DFT results

hexagonal HfCuGa (space group P63/mmc, No. 194) by r²SCAN -> density 10.84 g/cm³, energy above competing phases 44 meV/atom, cohesive energy 4.82 eV/atom, states at Fermi level 0.63 per eV per atom
LaNiGe2 (space group Cmcm) by r²SCAN -> density 7.36 g/cm³, energy above competing phases -47 meV/atom, cohesive energy 4.90 eV/atom, states at Fermi level 0.45 per eV per atom
hexagonal Sm2NiP2 (space group P63/mmc, No. 194) by r²SCAN -> density 6.91 g/cm³, energy above competing phases 21 meV/atom, states at Fermi level 0.32 per eV per atom
stannite-type Cu2ZnSiSe4 by r²SCAN -> density 5.27 g/cm³, energy above competing phases 6 meV/atom, cohesive energy 3.49 eV/atom [expt.: Cu2ZnSiSe4 (orthorhombic, Pmn21): density 5.22 g/cm³]
monoclinic Y6Ir2O (space group P21/c, No. 14) by r²SCAN -> density 7.30 g/cm³, energy above competing phases 28 meV/atom, cohesive energy 5.87 eV/atom, states at Fermi level 0.78 per eV per atom
Bi6CoO12 (space group P-1) by r²SCAN -> density 8.83 g/cm³, energy above competing phases 95 meV/atom, cohesive energy 3.88 eV/atom
monoclinic Sc5SbSe5 (space group Cm, No. 8) by r²SCAN -> density 4.91 g/cm³, energy above competing phases 27 meV/atom, cohesive energy 4.98 eV/atom, states at Fermi level 0.42 per eV per atom
BaSi4O9 (space group P-6c2) by r²SCAN -> density 3.80 g/cm³, energy above competing phases 9 meV/atom, cohesive energy 6.41 eV/atom
rhombohedral Bi2Te3 (space group R-3m, No. 166) by r²SCAN -> density 7.28 g/cm³, energy above competing phases -64 meV/atom, cohesive energy 2.55 eV/atom [expt.: density 7.862 g/cm³ (tellurobismuthite, Bi2Te2S type, 298 K, X-ray diffraction), cohesive energy 2.34 eV per atom (heats of formation)]
monoclinic Na6Au2Zn (space group C2/m, No. 12) by r²SCAN -> density 4.11 g/cm³, cohesive energy 1.82 eV/atom, states at Fermi level 0.307 per eV per atom
orthorhombic HfCoGe (space group Pnma, No. 62) by r²SCAN -> density 11.35 g/cm³, energy above competing phases -75 meV/atom, cohesive energy 5.62 eV/atom, states at Fermi level 0.41 per eV per atom
monazite-type CaSeO4 (space group P21/c) by r²SCAN -> density 3.87 g/cm³, energy above competing phases 8 meV/atom, cohesive energy 4.47 eV/atom [expt.: CaSeO4 (tetragonal, I41/a): density 3.93 g/cm³]
orthorhombic Ta2Ru3Pd3 (space group Pmmm, No. 47) by r²SCAN -> density 13.84 g/cm³, energy above competing phases 52 meV/atom, cohesive energy 6.19 eV/atom, states at Fermi level 0.61 per eV per atom
monoclinic Ti2V2O7 (space group C2/m, No. 12) by r²SCAN+U -> density 3.86 g/cm³, energy above competing phases 89 meV/atom
trigonal Y3MgAl2 (space group P-3m1, No. 164) by r²SCAN+rVV10 -> density 3.94 g/cm³, energy above competing phases 8 meV/atom, cohesive energy 4.09 eV/atom, states at Fermi level 0.49 per eV per atom
hexagonal Y3Si5 (space group P-62c, No. 190) by r²SCAN -> density 4.21 g/cm³, energy above competing phases -4 meV/atom, cohesive energy 5.19 eV/atom, states at Fermi level 0.29 per eV per atom